First-principles data

1. hydrogenated amorphous silicon carbonitride (a-SiCN:H, 39 at.% H, Si36N22C28H54 cell), reaction Si-N + HCl → Si-Cl + H-N of one molecule with one Si-N bond, arithmetic mean across 3 typical bonds: r2SCAN+rVV10 (remark: barely checked against measurements; the glass is a bond-switching model; probably about 0.2 eV too low, to judge by coupled cluster on molecules; many such bonds gave no path; at some sites a higher saddle may lie on the way) transition-state energy relative to the gas-phase molecule and pristine glass 0.62 eV
2. methylated amorphous SiO2 (a model of SiOCH), with 2.8 Si-CH3 and 1.4 OH per nm², reaction O-H* + RuCpEt(CO)2 → O-RuEt(CO)2* + CpH (RuCpEt(CO)2 = dicarbonyl(cyclopentadienyl)(ethyl)ruthenium) at a full inhibitor layer of bis(dimethylamino)dimethylsilane (bound by SiMe2(NMe2)2 + H* → SiC4H12N* + C2H7N; 0.7 per nm²), 1.45 nm² cell: rev-vdW-DF2//r2SCAN+rVV10 (remark: not checked against measurements; one patch of a glass that a learned potential made; the slab may have a lower form) energy of the transition state with respect to the separated reactants 1.20 eV, energy barrier with respect to the adsorbed state 1.79 eV, transition-state energy difference between the inhibited and uninhibited surfaces (inhibited − uninhibited, each at its best site) 0.60 eV, energy change of reaction from isolated reactants to adsorbed products 0.94 eV, reaction energy to the fully separated products, referenced to the separated reactants 1.70 eV
3. bare tungsten(110), reaction Mo(NMe2)4 → C8H23MoN4* + H* (by C-H scission; Mo(NMe2)4 = tetrakis(dimethylamido)molybdenum) at a full inhibitor layer of acetic acid (bound by AcOH → C2H3O2* + ½ H2; 7.4 per nm²), less one molecule per cell,, A = 1.48 nm² per cell: rev-vdW-DF2//r2SCAN+rVV10 (remark: not checked against measurements; an unconfirmed saddle; the inhibitors move aside, over an unknown barrier) energy of the transition state with respect to the separated reactants 1.97 eV, energy barrier with respect to the adsorbed state 2.36 eV, transition-state energy difference between the inhibited and uninhibited surfaces (inhibited − uninhibited, each at its best site) 5.79 eV
4. NH2/NH-terminated amorphous Si3N4 (4.3 NH2/nm², 4.3 NH/nm²), reaction N-H* + MoO2Cl2 → N-MoO2Cl* + HCl at a full inhibitor layer of dichlorodimethylsilane (bound by SiMe2Cl2 + H* → SiC2H6Cl* + HCl; 2.6 per nm²), less one molecule per cell,, A = 1.16 nm² per cell: r2SCAN+rVV10 (remark: not checked against measurements; from a constrained structure, not a true saddle; its edge-sharing tetrahedra may be unusually reactive; one patch of a glass that a learned potential made; the products lie above the transition state; the slab has a lower form) energy of the transition state with respect to the separated reactants -0.58 eV
5. amorphous HfO2 film surface with an areal OH density of 6.7/nm², reaction O-H* + HfCp(NMe2)3 → O-Hf(C5H5)(NMe2)2* + HNMe2 (HfCp(NMe2)3 = (cyclopentadienyl)tris(dimethylamido)hafnium) at a full inhibitor layer of pivalic acid (bound by tBuCOOH + OH* → C5H9O2* + H2O; 3.3 per nm²), A = 1.19 nm² per cell: r2SCAN+rVV10 (remark: not checked against measurements; a surface atom is drawn up, over an unknown barrier; an unconfirmed saddle; one patch of a glass that a learned potential made) energy of the transition state with respect to the separated reactants 2.05 eV, energy barrier with respect to the adsorbed state 2.71 eV, transition-state energy difference between the inhibited and uninhibited surfaces (inhibited − uninhibited, each at its best site) 3.78 eV
6. H-containing amorphous SiBCN (8 at.% H, simulated as Si28B24N54C8H10), reaction Si-C + NH3 → Si-NH2 + H-C of one molecule with one Si-C bond, one representative site, d(Si–C) = 1.81 Å, attacked Si bound to 2 N + 2 C, leaving C to 2 B + 2 Si, ∠Si–C–X = 81°, 104°, 132°: PBE0-D3(BJ) on r2SCAN+rVV10 geometries (remark: barely checked against measurements; the glass is a bond-switching model; other bonds change too; this glass's gap and easiest reactions may be those of defects; probably about 0.2 eV too low, to judge by coupled cluster on molecules; the attacked bond doesn't fully break) transition-state energy relative to the gas-phase molecule and pristine glass 3.04 eV, activation energy Ea from the lowest-energy pre-reaction state at the bond 3.75 eV
7. bare Ru(0001), reaction Ta(NMe2)5 → C10H29N5Ta* + H* (by C-H scission; Ta(NMe2)5 = pentakis(dimethylamido)tantalum) at a full inhibitor layer of acetylacetone (enol) (bound by Hacac → C5H7O2* + ½ H2; 2.5 per nm²), less one molecule per cell,, 1.57 nm² cell: r2SCAN+rVV10 (remark: not checked against measurements) energy of the transition state with respect to the separated reactants -0.36 eV, energy barrier with respect to the adsorbed state 0.81 eV, transition-state energy difference between the inhibited and uninhibited surfaces (inhibited − uninhibited, each at its best site) 1.78 eV
8. H-containing amorphous SiOCN (11 at.% H, simulated as Si40O40N18C10H14), reaction Si-O + H2 → Si-H + H-O of one molecule with one Si-O bond, single typical site: bond length 1.62 Å, Si under attack with 3 O and 1 N neighbors, departing O with 2 Si neighbors and a bond angle of 120°: PBE0-D3(BJ) on r2SCAN+rVV10 geometries (remark: barely checked against measurements; the glass is a bond-switching model; probably about 0.2 eV too low, to judge by coupled cluster on molecules; the attacked bond doesn't fully break) transition-state energy relative to the gas-phase molecule and pristine glass 2.70 eV, activation energy Ea from the lowest-energy pre-reaction state at the bond 2.82 eV